We ran LAK on r²SCAN geometries on an O atom (bonded to 2 In and 1 Zn at 1.88 to 2.10 Å) in amorphous In-Ga-Zn-O (In:Ga:Zn = 4:1:1) (pristine, quenched model 5) (remark: such values missed their lab check; a learned potential made the glass) and found that its quadrupole coupling C_Q of ¹⁷O is 5.67 MHz.
We ran LAK on r²SCAN geometries on an O atom (bonded to 2 Ga and 1 Zn; 3.82 Å from the defect) at interstitial H (charge -1; as a hydroxyl; nearest metals Ga at 2.5 Å, Zn at 2.5 Å, Zn at 2.6 Å, Ga at 2.7 Å and In at 2.9 Å) in amorphous In-Ga-Zn-O (In:Ga:Zn = 1:3:2) (remark: such values missed their lab check; a learned potential made the glass; metals trap two of the electrons, and in HSE06 such forms are almost never as stable as charge +1; includes a lasting rearrangement of the glass; the sign means little, as η is near 1) and found that its quadrupole coupling C_Q of ¹⁷O is 5.26 MHz.
When an O atom (bonded to 4 In; to 3 In without the defect; 3.72 Å from the defect) at an O vacancy (charge +2; the missing O was bonded to 4 In; nearest metals In at 2.4 Å, In at 2.4 Å, In at 2.7 Å, In at 2.9 Å and Zn at 3.6 Å) in amorphous InZnO_x (In/Zn = 2/1) is calculated with LAK on r²SCAN geometries (remark: such values missed their lab check; a learned potential made the glass), the quadrupole coupling C_Q of ¹⁷O is 1.96 MHz.
When an O atom (bonded to 2 Ga and 2 Zn; to 2 Ga and 1 Zn without the defect; 2.84 Å from the defect) at interstitial H (charge -1; as a hydroxyl; nearest metals Zn at 2.5 Å, Ga at 2.6 Å, Ga at 2.6 Å, Zn at 2.7 Å and Zn at 2.9 Å) in amorphous GaZnO_x (Ga/Zn = 1/1) is calculated with r2SCAN (remark: such values missed their lab check; a learned potential made the glass; metals trap two of the electrons), the quadrupole coupling C_Q of ¹⁷O is 2.17 MHz and the field-gradient asymmetry η is 0.81.
When an O atom (bonded to 1 In and 3 Zn; 3.17 Å from the defect) at interstitial H (charge -1; as a hydroxyl; nearest metals Zn at 2.3 Å, Zn at 2.4 Å, Zn at 2.5 Å, Zn at 2.5 Å and Zn at 2.5 Å) in amorphous InZnO_x (In/Zn = 1/3) is calculated with LAK on r²SCAN geometries (remark: such values missed their lab check; a learned potential made the glass; it may ionize in a larger cell; metals trap two of the electrons, and in HSE06 such forms are almost never as stable as charge +1), the quadrupole coupling C_Q of ¹⁷O is 3.12 MHz.
When an O atom (bonded to 1 In, 1 Ga and 1 Zn; 3.00 Å from the defect) at an O vacancy (charge +2; the missing O was bonded to 2 In and 1 Ga; nearest metals In at 2.3 Å, In at 2.3 Å, Ga at 3.2 Å, Ga at 3.3 Å and Ga at 3.3 Å) in amorphous In-Ga-Zn-O (In:Ga:Zn = 1:1:2) is calculated with HSE06 on r²SCAN geometries (remark: such values missed their lab check; a learned potential made the glass; includes a lasting rearrangement of the glass), the quadrupole coupling C_Q of ¹⁷O is 5.38 MHz.
We ran HSE06 on r²SCAN geometries on an O atom (bonded to 4 Zn; 2.61 Å from the defect) at an O vacancy holding two H (charge 0; as two H on metals; the missing O was bonded to 4 Zn; nearest metals Zn at 1.8 Å, Zn at 2.1 Å, Zn at 2.4 Å, Zn at 2.8 Å and Ga at 3.4 Å) in amorphous In-Ga-Zn-O (In:Ga:Zn = 1:3:6) (remark: such values missed their lab check; a learned potential made the glass) and found that its quadrupole coupling C_Q of ¹⁷O is 1.90 MHz.
We ran HSE06 on r²SCAN geometries on an O atom (bonded to 3 Ga; 2.70 Å from the defect) at an O vacancy (charge +2; the missing O was bonded to 3 Ga; nearest metals Ga at 2.6 Å, Ga at 2.7 Å, Ga at 2.8 Å, Ga at 3.0 Å and Ga at 3.4 Å) in amorphous GaZnO_x (Ga/Zn = 5/1) (remark: such values missed their lab check; a learned potential made the glass) and found that its quadrupole coupling C_Q of ¹⁷O is 4.99 MHz.
When an O atom (bonded to 3 Ga; 3.68 Å from the defect) at interstitial H (charge -1; as a hydroxyl; nearest metals Ga at 2.5 Å, In at 2.7 Å, Ga at 2.8 Å, Ga at 3.0 Å and In at 3.1 Å) in amorphous InGaO_x (In/Ga = 1/2) is calculated with HSE06 on r²SCAN geometries (remark: such values missed their lab check; a learned potential made the glass; metals trap two of the electrons, and in HSE06 such forms are almost never as stable as charge +1), the quadrupole coupling C_Q of ¹⁷O is 6.18 MHz.
When an O atom (bonded to 2 In, 1 Ga and 1 Zn at 1.98 to 2.27 Å) in amorphous In-Ga-Zn-O (In:Ga:Zn = 2:1:2) (pristine, quenched model 7) is calculated with LAK on r²SCAN geometries (remark: such values missed their lab check; a learned potential made the glass), the quadrupole coupling C_Q of ¹⁷O is -2.09 MHz.
When an O atom (bonded to 1 In and 2 Ga; 3.06 Å from the defect) at interstitial H (charge -1; as a hydroxyl; nearest metals Ga at 2.3 Å, Ga at 2.4 Å, Ga at 2.6 Å, Ga at 2.7 Å and Ga at 2.8 Å) in amorphous In-Ga-Zn-O (In:Ga:Zn = 1:4:1) is calculated with r2SCAN (remark: such values missed their lab check; a learned potential made the glass; metals trap two of the electrons, and in HSE06 such forms are almost never as stable as charge +1; includes a lasting rearrangement of the glass), the quadrupole coupling C_Q of ¹⁷O is 4.65 MHz and the field-gradient asymmetry η is 0.43.
We ran r²SCAN with semicore states on an O atom (bonded to 2 In and 2 Ga at 1.94 to 2.27 Å) in amorphous In-Ga-Zn-O (In:Ga:Zn = 3:2:1) (pristine, quenched model 4) (remark: such values missed their lab check; a learned potential made the glass) and found that its quadrupole coupling C_Q of ¹⁷O is 1.86 MHz.
We ran LAK on r²SCAN geometries on an O atom (bonded to 3 In at 2.10 to 2.19 Å) in amorphous In-Zn oxide (In:Zn = 1:2) (defect-free, quenched sample 6) (remark: such values missed their lab check; a learned potential made the glass) and found that its quadrupole coupling C_Q of ¹⁷O is 3.24 MHz.
When an O atom (bonded to 1 In, 1 Ga and 2 Zn; 3.89 Å from the defect) at interstitial H (charge -1; as a hydroxyl; nearest metals Ga at 2.4 Å, Ga at 2.6 Å, Ga at 2.6 Å, Zn at 2.7 Å and Zn at 2.8 Å) in amorphous In-Ga-Zn-O (In:Ga:Zn = 1:1:4) is calculated with LAK on r²SCAN geometries (remark: such values missed their lab check; a learned potential made the glass; it may ionize in a larger cell; metals trap two of the electrons, and in HSE06 such forms are almost never as stable as charge +1; includes a lasting rearrangement of the glass), the quadrupole coupling C_Q of ¹⁷O is -1.48 MHz.
We ran r2SCAN on an O atom (bonded to 2 Ga and 2 Zn; 2.68 Å from the defect) at interstitial H (charge +1; as a hydroxyl; nearest metals Zn at 2.4 Å, Ga at 2.4 Å, Zn at 2.5 Å, Zn at 2.7 Å and Ga at 2.9 Å) in amorphous GaZnO_x (Ga/Zn = 1/2) (remark: such values missed their lab check; a learned potential made the glass) and found that its quadrupole coupling C_Q of ¹⁷O is 2.62 MHz and its field-gradient asymmetry η is 0.81.
When an O atom (bonded to 4 In at 2.06 to 2.22 Å) in amorphous In-Ga oxide (In:Ga = 2:1) (defect-free, quenched sample 4) is calculated with r²SCAN with semicore states (remark: such values missed their lab check; a learned potential made the glass), the quadrupole coupling C_Q of ¹⁷O is 2.41 MHz.
We ran LAK on r²SCAN geometries on an O atom (bonded to 3 Ga; 3.09 Å from the defect) at an O vacancy (charge 0; the missing O was bonded to 4 Ga; nearest metals Ga at 1.9 Å, Ga at 1.9 Å, Ga at 2.4 Å, Ga at 2.8 Å and Ga at 3.1 Å) in amorphous InGaO_x (In/Ga = 1/5) (remark: such values missed their lab check; a learned potential made the glass; includes a lasting rearrangement of the glass) and found that its quadrupole coupling C_Q of ¹⁷O is 5.23 MHz.
We ran r2SCAN on an O atom (bonded to 1 In, 1 Ga and 1 Zn; to 2 In, 1 Ga and 1 Zn without the defect; 3.05 Å from the defect) at an O vacancy (charge 0; the missing O was bonded to 2 In and 1 Ga; nearest metals In at 1.4 Å, Ga at 1.8 Å, In at 2.9 Å, In at 3.3 Å and Zn at 3.5 Å) in amorphous In-Ga-Zn-O (In:Ga:Zn = 3:1:1) (remark: such values missed their lab check; a learned potential made the glass; includes a lasting rearrangement of the glass) and found that its quadrupole coupling C_Q of ¹⁷O is 5.72 MHz and its field-gradient asymmetry η is 0.13.
We ran LAK on r²SCAN geometries on an O atom (bonded to 3 Ga; 3.12 Å from the defect) at interstitial H (charge -1; as H on metal; nearest metals Ga at 1.5 Å, Ga at 2.4 Å, Ga at 3.1 Å, Ga at 3.2 Å and Ga at 3.3 Å) in amorphous Ga2O3 (a-Ga2O3) (remark: such values missed their lab check; a learned potential made the glass; usually not the lowest form at this charge) and found that its quadrupole coupling C_Q of ¹⁷O is 4.95 MHz.
We ran LAK on r²SCAN geometries on an O atom (bonded to 2 Ga at 1.79 to 1.82 Å) in amorphous GaZnO_x (Ga/Zn = 2/1) (pristine, quenched model 7) (remark: such values missed their lab check; a learned potential made the glass) and found that its quadrupole coupling C_Q of ¹⁷O is 4.36 MHz.
We ran LAK on r²SCAN geometries on an O atom (bonded to 1 In, 1 Ga and 1 Zn; 2.79 Å from the defect) at an O vacancy with one H 3.6 Å away (charge -1; as H on metal; the missing O was bonded to 2 In and 1 Ga; the metals nearest to the vacant site are Zn at 1.5 Å, In at 1.9 Å, Zn at 2.1 Å, Zn at 2.6 Å and Ga at 3.0 Å) in amorphous phase of InGaZnO4 (270 K/ps quench) (remark: such values missed their lab check; a learned potential made the glass; metals trap two of the electrons, and in HSE06 such forms are almost never as stable as charge +1; includes a lasting rearrangement of the glass) and found that its quadrupole coupling C_Q of ¹⁷O is 5.70 MHz.
When an O atom (bonded to 3 In; 3.36 Å from the defect) at an O vacancy holding one H (charge +1; as H on metal; the missing O was bonded to 3 In and 1 Ga; nearest metals Ga at 1.9 Å, In at 2.3 Å, In at 2.6 Å, In at 2.7 Å and Ga at 3.6 Å) in amorphous In-Ga oxide (In:Ga = 1:1) is calculated with r2SCAN (remark: such values missed their lab check; a learned potential made the glass), the quadrupole coupling C_Q of ¹⁷O is 4.36 MHz and the field-gradient asymmetry η is 0.43.
We ran r2SCAN on an O atom (bonded to 1 Ga and 2 Zn; to 1 Ga and 3 Zn without the defect; 2.78 Å from the defect) at interstitial H (charge -1; as H on metal; nearest metals Zn at 1.6 Å, Ga at 1.7 Å, Ga at 3.1 Å, Zn at 3.2 Å and Zn at 3.4 Å) in amorphous GaZnO_x (Ga/Zn = 1/5) (remark: such values missed their lab check; a learned potential made the glass; usually not the lowest form at this charge) and found that its quadrupole coupling C_Q of ¹⁷O is 4.28 MHz and its field-gradient asymmetry η is 0.60.
We ran r2SCAN on an O atom (bonded to 2 In and 2 Ga; 2.70 Å from the defect) at interstitial H (charge -1; as a hydroxyl; nearest metals Ga at 2.4 Å, Ga at 2.5 Å, In at 2.6 Å, Ga at 2.7 Å and In at 2.9 Å) in amorphous In-Ga-Zn-O (In:Ga:Zn = 2:3:1) (remark: such values missed their lab check; a learned potential made the glass; it may ionize in a larger cell; metals trap two of the electrons, and in HSE06 such forms are almost never as stable as charge +1; the sign means little, as η is near 1) and found that its quadrupole coupling C_Q of ¹⁷O is 3.11 MHz and its field-gradient asymmetry η is 0.95.